DFT results

Formula & Case & Functional & Remark & ⁷¹Ga quadrupole coupling C_Q (eQV_zz/h) [MHz] \\
\hline
InGaZnO4 in the amorphous state & Ga atom (bonded to 4 O; 3.35 Å from the defect) at interstitial H (charge -1; as H on metal; nearest metals Zn at 1.6 Å, Zn at 1.8 Å, Ga at 2.6 Å, Zn at 2.7 Å and In at 3.2 Å) & LAK on r²SCAN geometries & such values missed their lab check; a learned potential made the glass; usually not the lowest form at this charge & -6.4 \\
amorphous Ga2O3 & Ga atom (bonded to 4 O at 1.77 to 2.00 Å), defect-free, quenched sample 4 & HSE06 on r²SCAN geometries & such values missed their lab check; a learned potential made the glass & -34.2 \\